Calculations on La3MgAg4 (P4/mmm) with r²SCAN yield a Vzz(Mg) of 0.29 ×10²¹ V/m², an asymmetry parameter η of the Mg EFG tensor of 0.00, a magnitude of e²qQ/h at the Mg site of 1.41 MHz, a highest Mg NQR frequency of 0.424 MHz, a Vzz(Ag) of 4.46 ×10²¹ V/m² and an asymmetry parameter η of the Ag EFG tensor of 0.22.

With r²SCAN, we obtain for Sr7CaIr2O12 (R32) an effective mass of holes in the a–b plane of 2.5 m_0 and a hole eff. mass (c direction) of 2.8 m_0.